Simulation summary

Mg3STe2 (Imm2, No. 44) by r²SCAN -> polycrystalline transverse sound velocity 2.180 km s⁻¹, Θ_D (elastic) 235.7 K
CrIrPd6 (P4/mmm, No. 123) by GGA-PBEsol (remark: doubtful) -> polycrystalline transverse sound velocity 2.536 km s⁻¹, Θ_D (elastic) 348.7 K
Fe2NiZnN (P4/mmm, No. 123) by SOGGA -> polycrystalline transverse sound velocity 3.527 km s⁻¹, Θ_D (elastic) 538.5 K
Sn3GeO8 (C222, No. 21) by HSE06 -> polycrystalline transverse sound velocity 3.253 km s⁻¹, Θ_D (elastic) 466.1 K